Computed values

r2SCAN meta-GGA predicts that Zr2InN MAX phase has a formation energy of -1.22 eV per atom. r2SCAN meta-GGA predicts that cubic ZrN has a formation energy of -1.94 eV per atom. When it is measured, the formation enthalpy is -355.28 kJ/mol (298 K). r2SCAN meta-GGA predicts that Sr3YInO6 (R-3c) has a formation energy of -2.91 eV per atom. r2SCAN meta-GGA predicts that KIO3 (R3c) has a formation energy of -1.03 eV per atom. In the lab, KIO3 (monoclinic) shows a formation enthalpy of -500 kJ/mol. r2SCAN meta-GGA predicts that CaFeIrSi2 (I-4m2) has a formation energy of -0.68 eV per atom. r²SCAN+rVV10 predicts that Na2B3N3S (P321) has a formation energy of -1.29 eV per atom. r2SCAN meta-GGA gives Cs2Zr11NbTe8 (P4mm) a formation energy of -0.85 eV per atom. r2SCAN meta-GGA gives ZrPtGe (Pnma) a formation energy of -1.06 eV per atom. r²SCAN+rVV10 gives CsMo2As2 (I4/mmm) (spin-paired calculation) a formation energy of -0.39 eV per atom. r2SCAN meta-GGA predicts that Co15Ir8B6 (Fm-3m) has a formation energy of -0.07 eV per atom. r²SCAN+rVV10 predicts that Na2PdH6 (Fm-3m) has a formation energy of -0.24 eV per atom. r2SCAN meta-GGA predicts that ZnBe3TeO7 (R3m) has a formation energy of -2.03 eV per atom. r2SCAN meta-GGA gives CaSiSe3 (P-1) a formation energy of -1.19 eV per atom. r2SCAN meta-GGA gives NiGeSb (Pca21) a formation energy of -0.02 eV per atom. r²SCAN+U gives Mg2MnSbO6 (P1) a formation energy of -2.34 eV per atom. r2SCAN meta-GGA gives GdMg2 (P63/mmc) a formation energy of -0.11 eV per atom. r2SCAN meta-GGA gives Ir2ZnB2 (I4/mmm) a formation energy of -0.35 eV per atom. r2SCAN meta-GGA gives NaMgAlF6 (P-6c2) a formation energy of -3.67 eV per atom. r2SCAN meta-GGA predicts that melilite-type Ca2Al2GeO7 has a formation energy of -2.98 eV per atom. r2SCAN meta-GGA gives Cu2Sb-type MnAlGe (P4/nmm) a formation energy of -0.20 eV per atom. r2SCAN meta-GGA predicts that PaIr3B2 (P6/mmm) has a formation energy of -0.72 eV per atom. r2SCAN meta-GGA predicts that HfCu2 (I4/mmm) has a formation energy of -0.13 eV per atom. HSE06 hybrid DFT predicts that Be3Te2Se (Cmc21) has a formation energy of -0.62 eV per atom. r2SCAN meta-GGA predicts that Tl3PO4 (Imm2) has a formation energy of -1.63 eV per atom.